## Fe7InN2 in P4/mmm
N12-SX results
magnetization M: 1.4 μB/atom

## B20 chromium monogermanide, P = 3 GPa
TASK results
magnetization M: 1.0 μB/atom

## TiNb3S4Se4 in P3m1, P = 6 GPa
HSE06+D3(BJ) results
magnetization M: 0.2 μB/atom

## CsPrS2 in R-3m
PBEsol+SOC results
magnetization M: 0.5 μB/atom

## MnSbS2Br in C2/m, biaxial ε_∥ = -1%, (001) plane
LDA results
magnetization M: 1.0 μB/atom

## Ca2Co3Au in R-3m
r²SCAN+rVV10 results
magnetization M: 0.7 μB/atom

## HfMnAu6 in C2/m, uniaxial strain ε = +3.6% along [010]
WC results
magnetization M: 0.5 μB/atom

## ZrTa2Fe3 in P4/mmm, ε_biax = +2.4% in the (001) plane, all other strains zero
AM05 results
magnetization M: 0.3 μB/atom

## IrNi6Ag in P4/mmm
r²SCAN+rVV10 results
magnetization M: 0.7 μB/atom

## Mn2FePtNi8 in Cm, biaxial ε_∥ = +1.6%, (100) plane
BEEF-vdW results
magnetization M: 1.2 μB/atom

## Fe5BGe2 in I4/mcm, biaxial ε_∥ = +3%, (100) plane
r2SCAN results
magnetization M: 1.4 μB/atom

## Cr5Al2C3 in R-3m
r2SCAN results
magnetization M: 0.9 μB/atom